r²SCAN+D4 gives rhombohedral BiAlO3 (space group R3c) an E_form of -2.33 eV atom⁻¹.
DFT-r2SCAN predicts that B2 PdAl has an E_form of -0.89 eV atom⁻¹. As measured, PdAl (phase not stated) has a formation enthalpy of -180 kJ/mol.
DFT-r2SCAN gives InSb2O4Cl (space group P4/mmm, no. 123) an E_form of -1.50 eV atom⁻¹.
DFT-r2SCAN predicts that BeCo2O4 (space group Pnma) has an E_form of -1.80 eV atom⁻¹.
DFT-r2SCAN gives La3Fe2H13 (space group R-3m) an E_form of -0.49 eV atom⁻¹.
r²SCAN+rVV10 predicts that TlBiO2 (space group P2/c, no. 13) has an E_form of -1.08 eV atom⁻¹.
r²SCAN+rVV10 predicts that CaBe2P2 (space group P-3m1) has an E_form of -0.87 eV atom⁻¹.
rev-vdW-DF2 predicts that GaTeI (space group Pmn2_1, no. 31) has an E_form of -0.39 eV atom⁻¹.